DFT results

At the DFT (r2SCAN) level, AgIn₆Ga₂ (C2/m, monoclinic) shows a mean Ag Bader volume of 22.2 Å³, a mean In Bader volume of 25.4 Å³ and a mean Ga Bader volume of 20.6 Å³.
At the DFT (r2SCAN) level, Sc₃MgZr₄ (P1̄, triclinic) shows a mean Sc Bader volume of 17.7 Å³, a mean Mg Bader volume of 14.2 Å³ and a mean Zr Bader volume of 30.7 Å³.
According to DFT (r2SCAN), RuIrS₄ (P2₁/c, monoclinic) has a mean Ru Bader volume of 13.4 Å³, a mean Ir Bader volume of 15.1 Å³ and a mean S Bader volume of 15.6 Å³.
At the DFT (r2SCAN) level, TiPd₉Sb₂ (P4/mmm, tetragonal) shows a mean Ti Bader volume of 9.7 Å³, a mean Pd Bader volume of 16.1 Å³ and a mean Sb Bader volume of 17.4 Å³.